First-principles data

| formula | space group | system | theory | remark | result |
|---|---|---|---|---|---|
| Σ5 (210)[001] symmetric tilt grain boundary in fcc Cu | - | T = 0 K, tension ⊥ GB, fixed transverse cell, 30-site bicrystal, min. width 3.6 Å, GB–GB distance 12 Å, E_cut = 450 eV | RPBE | not checked against measurements; usually a few % past an instability | ideal tensile strength σ_max (peak normal stress) 14.8 GPa |
| amorphous In-Ga-Zn oxide (In:Ga:Zn = 2:1:3) | - | O atom (neighbours Zn at 1.89 Å (which has 3 O), Zn at 1.91 Å (4 O), Zn at 2.06 Å (4 O), Zn at 2.21 Å (5 O); 5.06 Å from the defect) at an O vacancy (charge +1; the missing O was bonded to 3 In and 1 Zn; nearest metals In at 2.3 Å, In at 2.4 Å, Zn at 2.5 Å, In at 2.8 Å and Ga at 3.0 Å) | LAK on r²SCAN geometries | not checked against measurements; a learned potential made the glass; this form is never the stable one in HSE06 | isotropic ¹⁷O hyperfine constant a_iso -25.6 MHz; principal ¹⁷O hyperfine coupling constant of smallest magnitude -14.2 MHz; intermediate-magnitude principal value of the ¹⁷O hyperfine tensor -14.5 MHz; ¹⁷O hyperfine coupling A_zz (largest-magnitude principal value) -48.1 MHz |
| substitutional B on one Al site 1.1 Å below the Al-terminated Al3Ta(110) surface | - | - | BEEF-vdW on rescaled rev-vdW-DF2 geometries | the same calculation in rev-vdW-DF2 missed its lab check on pure metals | formation energy of substitutional B at the Al site relative to BH3(g) − 3/2 H2(g) and Al(s) 1.21 eV; solute segregation energy (zero at the corresponding site 4.0 Å deep, negative where this site is more stable) 0.66 eV |
| process Sb(CF3)Cl2(g) + e⁻ → Sb(CF3)Cl(g) + Cl⁺(g) + 2e⁻ | - | - | PBE0-D3(BJ)//ωB97X-D3(BJ) | not checked against measurements | thermochemical threshold at 0 K 16.31 eV |
| AlAu | P2_1/m | hop of a host Au atom into an adjacent Au vacancy, atom moves 3.1 Å from the 2e gold site (shortest contact 2.61 Å, with Al) to the 2e gold site (shortest contact 2.59 Å, with Al), a shift of (-0.12, 0, -0.48) in direct coordinates, unit cell with β = 92° | r²SCAN + a wind-force scattering model | this method missed its lab check | K (= Z*_w·ρ, j ∥ jump direction, negative along the electron flow) -50 micro-ohm cm |
| indium gallium oxide (amorphous, 2 In per 1 Ga) | - | O atom (neighbours Ga at 1.88 Å (which has 4 O), Ga at 1.90 Å (4 O), In at 2.13 Å (5 O); 2.63 Å from the defect) at interstitial H (charge -1; as H on metal; nearest metals In at 1.9 Å, Ga at 2.4 Å, In at 2.6 Å, Ga at 2.9 Å and In at 3.0 Å) | r²SCAN ΔSCF | not checked against measurements; a learned potential made the glass; usually not the lowest form at this charge; without the cell's charged background, about 0.2 eV higher per unit of positive charge | oxygen 1s core-level binding energy minus its mean value in the film without defects 0.08 eV |
| dissociative ionization of gaseous Ge(NH2) by electron impact yielding Ge⁺ + NH2 + 2 e⁻ | - | - | B2GP-PLYP-D3(BJ)//ωB97X-D3(BJ) | not checked against measurements | thermochemical threshold at 0 K 11.36 eV |
| Ni vacancy on CsCl-structured NiAl(210) with Al termination | - | bulk-truncated surface, most stable termination | DFT-PBEsol | not checked against measurements | 300 °C effective formation energy referred to the bulk crystal at stoichiometry 0.50 eV |
| clean RuAl(110) | - | surface Ru atom (bonded to H, 6 Al and 4 Ru; level with the adsorbate-free surface's top heavy atom; one of 2 alike) beside reacted Pt(MeCp)Me3 (split into C8H12Pt (on Al and Ru), CH3 (on Al and Ru) and H (on Ru)), coverage 1.00 × 10¹⁴ cm⁻² | r²SCAN ΔSCF on r²SCAN+rVV10 geometries | its lab check passed, but had no case like this; other products may be lower | ΔBE(Ru 3d5/2) vs. the substrate peak -0.11 eV; initial-state component of the Ru 3d5/2 binding energy shift with respect to the substrate line -0.08 eV; final-state contribution to the Ru 3d5/2 core-level shift relative to the substrate peak -0.03 eV |
| N2H4 adsorbed on amorphous Si3N4 with 4.3 NH2 and 4.3 NH per nm² | - | 0.86 intact molecules per nm² | r²SCAN+rVV10 | one small patch, and a learned potential made the glass; the surface is metastable, as it has a lower form | net Bader charge of the adsorbate -0.02 e; adsorption-induced vacuum level shift -0.22 eV |
| amorphous In-Ga oxide (In:Ga = 1:5) | - | O atom (bonded to 3 Ga; 2.98 Å from the defect) at an O vacancy (charge 0; the missing O was bonded to 3 Ga; nearest metals Ga at 1.5 Å, Ga at 1.8 Å, Ga at 2.1 Å, Ga at 3.2 Å and Ga at 3.5 Å) | HSE06 on r²SCAN geometries | such values missed their lab check; a learned potential made the glass | nuclear quadrupole coupling constant C_Q of ¹⁷O 7.27 MHz |
| hydrolysis of the Si-H bond of Si(GeH3)2F-H (SiGe cluster model) in water | - | in neat water with 3 additional explicit waters, associative route | r²SCAN-D4/SMD//B3LYP-D4 | this method missed its lab check | Gibbs free energy of the reactant complex relative to the separated reactants at 25 °C 18.4 kJ/mol; ΔG(INT) vs. separated reactants (adduct, 25 °C) 59.2 kJ/mol; ΔG(TS2, Si–H cleavage + H transfer) vs. separated reactants at 25 °C 56.1 kJ/mol; free energy of the product complex with respect to the isolated reactants at 25 °C -70.0 kJ/mol |
| N_O in amorphous Ga-Zn oxide (Ga:Zn = 2:1) | - | relative to half a molecule each of N2 and O2, electron chemical potential at the CBM, O site with original nearest neighbours Ga at 1.82, 1.84 Å and Zn at 1.95 Å | DFT (r2SCAN) | a learned potential made the glass; not checked against measurements, and a related check on crystals missed; a single hole may be bound too weakly; one site in one model | formation energy in charge state 0 4.49 eV |
| an isolated pair of neutral Mg atoms | - | lowest electronic state found, head-on collision, by centre-of-mass energy | scalar-relativistic Hartree-Fock | not checked against measurements | minimum internuclear distance at a collision energy of 1 eV 2.544 Å; minimum internuclear distance at a collision energy of 3 eV 2.084 Å; minimum internuclear distance at a collision energy of 10 eV 1.511 Å; minimum internuclear distance at a collision energy of 30 eV 1.087 Å; minimum internuclear distance at a collision energy of 100 eV 0.798 Å; minimum internuclear distance at a collision energy of 300 eV 0.575 Å |
| pristine Mo(110) | - | reaction MoCl5 → MoCl4* + Cl* at a full inhibitor layer of trimethylamine (bound by NMe3 → C3H8N* + ½ H2; 3.3 per nm²), less one molecule per cell,, 1.54 nm² supercell | r²SCAN+rVV10 | not checked against measurements; other bonds change too | E(adsorbed products) − E(separated reactants) -7.20 eV |
| amorphous InGaZnO4 of low density (5.53 g/cm³) | - | O atom (bonded to 2 In and 1 Ga; 3.31 Å from the defect) at interstitial H (charge +1; as a hydroxyl; nearest metals In at 2.6 Å, Ga at 2.6 Å, In at 3.0 Å, Ga at 3.0 Å and Zn at 3.5 Å) | DFT (r2SCAN) | such values missed their lab check; a learned potential made the glass; includes a lasting rearrangement of the glass | nuclear quadrupole coupling constant C_Q of ¹⁷O 4.77 MHz; η_Q 0.40 |
| gas-phase reaction cyclo[CH(SiCl3)CHCHCHCH] → cyclo[C(SiCl3)CHCHCHCH] + H | - | - | a collision-limit estimate on PBE0-D3(BJ) with Lindemann falloff | not checked against measurements | upper bound on the rate constant as log10(k/s⁻¹), 300 °C, 100 Pa N2 -13.0 |
| Zr at the coincidence interface of Cu(111) with Ta-terminated WC-type TaN(0001) | - | substituting for Cu 1.1 Å from the interface plane, one solute atom per 0.66 nm², matched at 4:3 surface cells, rotated by 30°, TaN strained by -0.6% and -0.6% | DFT (r2SCAN) | not checked against measurements; an idealized interface, with no sites tried inside the TaN | segregation energy from substitutional solution in bulk copper (negative when the solute is bound) 0.25 eV |
| gas-phase ion-pair formation e⁻ + MeSO3H → SO2(OH)⁻ + CH3⁺ + e⁻ | - | parent molecule: methanesulfonic acid | PBE0-D3(BJ)//ωB97X-D3(BJ) | not checked against measurements | thermochemical threshold at 0 K 10.14 eV |
| H-terminated Si(100)-(2×1) (one H per dimer atom) | - | band of the bend of SiH bonded to three Si (4 modes per cell) at the reacting site after the step Si-H* + RuCp2 → Si-Ru(C5H5)* + CpH, cell area 1.2 nm² | rev-vdW-DF2 | the product may have lower forms | harmonic band position averaged over modes with intensities as weights 604 cm⁻¹ |
| ZrCl4 on a Si0.5Ge0.5(100) slab with Si-bound OH and Ge-bound H on each dimer, on alternating sides of the row | - | 0.82 intact molecules per nm² | r²SCAN+rVV10 | one random arrangement of the alloy | minimum Zr-O distance between adsorbate Zr and surface O 2.29 Å; shortest donor-H-to-acceptor distance in O-H···Cl hydrogen bonds from the surface 2.31 Å; largest change in zirconium-chlorine bond length on adsorption 0.055 Å |
| AlN(0001), with NH2 on three in four of the top Al atoms and NH3 on the rest | - | trimethoxy(propyl)silane adsorbed, 1.00 nm² cell, gas at 10 Pa | transition-state theory on optB88-vdW//r²SCAN+rVV10 | not checked against measurements; the polar slab has an unscreened field | log10 θ_eq of the intact molecule at 250 °C, neglecting reactions -5.4 |
| Pca2₁ HfO2 with 3.12% Al on cation sites and 1.56% F on anion sites | - | fully relaxed (zero stress), one Hf31AlO63F SQS realization, single ferroelectric domain, Voigt axes 1 ∥ long lattice vector and 3 ∥ P counted from fluorite | DFT (r2SCAN) | not checked against measurements | elastic stiffness coefficient c44 (Voigt notation) 93 GPa; elastic stiffness coefficient c55 (Voigt notation) 85 GPa; elastic stiffness coefficient c66 (Voigt notation) 127 GPa |
| amorphous In2O3 (a-In2O3) | - | In atom (neighbours O at 2.09, 2.12, 2.14, 2.17 and 2.20 Å; nearest metal In at 3.09 Å; 2.15 Å from the defect) at an O vacancy (charge +2; the missing O was bonded to 3 In; nearest metals In at 2.2 Å, In at 2.6 Å, In at 2.7 Å, In at 3.4 Å and In at 3.7 Å) | r²SCAN ΔSCF | not checked against measurements; a learned potential made the glass; includes a lasting rearrangement of the glass; without the cell's charged background, about 0.2 eV higher per unit of positive charge | indium 3d core-level binding energy minus its mean value in the film without defects 0.70 eV |